First-principles data

DFT-PBEsol gives CsYSnCl6 [P312] a mean clamped-ion dielectric constant of 2.933, a n_avg (long-wavelength limit, mean over directions) of 1.713 and a birefringence (n_e − n_o) of -0.172. DFT-PBEsol gives MgV2S6 [C2/m] ((001) plane strained biaxially by +1.5%) (remark: doubtful) a mean clamped-ion dielectric constant of 10.86 and a n_avg (long-wavelength limit, mean over directions) of 3.296. DFT-PBEsol predicts that AuAlSe2 [P2/c] (remark: doubtful) has a mean clamped-ion dielectric constant of 10.75 and a n_avg (long-wavelength limit, mean over directions) of 3.279. DFT (LDA) gives ordered Mg0.75Cd0.25O [Pmmm] a mean clamped-ion dielectric constant of 3.872 and a n_avg (long-wavelength limit, mean over directions) of 1.968. r2SCAN+D3(BJ) predicts that Bi3SbS4Te2 [Pm] (remark: doubtful) has a mean clamped-ion dielectric constant of 16.23 and a n_avg (long-wavelength limit, mean over directions) of 4.029. DFT-PBEsol predicts that Cs2TaOBr4Cl [I4mm] has a mean clamped-ion dielectric constant of 3.391, a n_avg (long-wavelength limit, mean over directions) of 1.841 and a birefringence (n_e − n_o) of -0.156. DFT-PBEsol gives Rb2TeBr3Cl3 [Cm] a mean clamped-ion dielectric constant of 3.779 and a n_avg (long-wavelength limit, mean over directions) of 1.944. DFT-r2SCAN predicts that Na2HgSe2 [I4/mmm] (+1.6% biaxial strain in the (001) plane, other dimensions held) has a mean clamped-ion dielectric constant of 4.063 and a n_avg (long-wavelength limit, mean over directions) of 2.016.